Simulation summary

A P substitutional on O (PO) in cuprite (Cu2O) was studied in HSE06 (remark: a further charge may be stable; not checked against measurements), where its q_max (stable charge states) equals 0.00 e and its lower limit of the stable charge states equals -1 e. Within r2SCAN with HSE06 band edges, a Ga substitutional on Ge (GaGe) in quartz-type GeO2 (remark: this method missed its lab check) is found to have a q_max (stable charge states) of 3 e and a lower limit of the stable charge states of -1 e. A N substitutional on O (NO) in HfO2 [Pca21] (on the 4a site with 3 Hf + 1 O neighbours at a mean 2.21 Å) was studied in DD-RSH-CAM (remark: a further charge may be stable; the carriers may be the host's own; a charge may not be stable; this method missed its lab check), where its q_max (stable charge states) equals 5 e. Si on Te's site in ZnTe [F-43m] was studied in HSE06 (remark: a further charge may be stable), where its q_max (stable charge states) equals 0.00 e and its lower limit of the stable charge states equals -2 e. A H substitutional on O (HO) in ferroelectric LiTaO3 was studied in r2SCAN with HSE06 band edges (remark: a further charge may be stable; this method missed its lab check), where its q_max (stable charge states) equals 1 e and its lower limit of the stable charge states equals 0.00 e. sodium atom replacing tungsten in a free-standing 2H-WSe2 monolayer was studied in HSE06, where its upper end of the range of stable charges equals 1 e and its lower limit of the stable charge-state range equals -2 e. A C substitutional on La (CLa) in hexagonal La2O3 [P-3m1] was studied in HSE06 (remark: a further charge may be stable; this method missed its lab check), where its q_max (stable charge states) equals 1 e and its lower limit of the stable charge states equals -1 e. Within HSE06, a Pb substitutional on Ga (PbGa) in monoclinic Ga2O3 (on the 4i site with 6 O neighbours at a mean 2.00 Å) (remark: a further charge may be stable; this method missed its lab check) is found to have a q_max (stable charge states) of 1 e and a lower limit of the stable charge states of -1 e. Re on Si's site in GeSi3 [P-4m2] (an ordered alloy, on the 1c site with 4 Si neighbours at a mean 2.36 Å) was studied in HSE06 (remark: this method missed its lab check), where its q_max (stable charge states) equals 0.00 e and its lower limit of the stable charge states equals -1 e. Within HSE06, interstitial H (H_{i}) in YAl3N4 [Cm] (an ordered alloy) (remark: a lower state may be missing) is found to have a q_max (stable charge states) of 1 e and a lower limit of the stable charge states of -1 e. Interstitial Mg (Mg_{i}) in cubic BAs was studied in r2SCAN with HSE06 band edges (remark: a lower state may be missing; a further charge may be stable), where its q_max (stable charge states) equals 2 e and its lower limit of the stable charge states equals 0.00 e. Within r2SCAN+rVV10 with HSE06 band edges, a Sn substitutional on Se (SnSe) in wurtzite CdSe (remark: a further charge may be stable) is found to have a q_max (stable charge states) of 4 e and a lower limit of the stable charge states of -1 e. P on N's site in ScAl7N8 [Cm] (an ordered alloy, on the 2a site with 4 Al neighbours at a mean 1.94 Å) was studied in HSE06 (remark: a further charge may be stable), where its q_max (stable charge states) equals 6 e and its lower limit of the stable charge states equals 0.00 e. Within DD-RSH-CAM, a substitutional Ge atom (GeTe) in t-Te (remark: a further charge may be stable; this method missed its lab check) is found to have a q_max (stable charge states) of 0.00 e and a lower limit of the stable charge states of -2 e. Within DD-RSH-CAM, interstitial Au (Au_{i}) in 2H-WS2 (remark: a lower state may be missing; this method missed its lab check) is found to have a q_max (stable charge states) of 1 e and a lower limit of the stable charge states of -1 e. A Ge substitutional on Hf (GeHf) in HfZrO4 [P-1] (an ordered alloy) was studied in r2SCAN with HSE06 band edges, where its q_max (stable charge states) equals 2 e and its lower limit of the stable charge states equals -2 e. Within r2SCAN+rVV10 with HSE06 band edges, interstitial W (W_{i}) in rhombohedral Sb2Te3 (remark: a lower state may be missing; a further charge may be stable; this method missed its lab check) is found to have a q_max (stable charge states) of 2 e and a lower limit of the stable charge states of 1 e. A S substitutional on O (SO) in ZnInGaO4 [R3m] (on the 3a site with 1 Ga + 3 Zn neighbours at a mean 1.98 Å) was studied in HSE06 (remark: a further charge may be stable), where its q_max (stable charge states) equals 6 e and its lower limit of the stable charge states equals 0.00 e. Within r2SCAN+rVV10 with HSE06 band edges, interstitial H (H_{i}) in InP is found to have a q_max (stable charge states) of 1 e and a lower limit of the stable charge states of -1 e. A Sb substitutional on Y (SbY) in cubic Y2O3 [Ia-3] (on the 8a site with 6 O neighbours at a mean 2.28 Å) was studied in DD-RSH-CAM, where its q_max (stable charge states) equals 2 e and its lower limit of the stable charge states equals -2 e. Interstitial Zn in 2H-MoTe2 [P63/mmc] was studied in DD-RSH-CAM (remark: a further charge may be stable; a lower state may be missing; this method missed its lab check), where its q_max (stable charge states) equals 2 e and its lower limit of the stable charge states equals 0.00 e. Within DD-RSH-CAM, a Ca substitutional on B (CaB) in h-BN (remark: this method missed its lab check) is found to have a q_max (stable charge states) of 1 e and a lower limit of the stable charge states of -1 e. A Sn substitutional on Pb (SnPb) in tetragonal PbTiO3 [P4mm] was studied in HSE06, where its q_max (stable charge states) equals 2 e and its lower limit of the stable charge states equals 0.00 e. Ru on Ta's site in B-Ta2O5 [C2/c] was studied in r2SCAN with HSE06 band edges (remark: a further charge may be stable), where its q_max (stable charge states) equals 3 e and its lower limit of the stable charge states equals -3 e.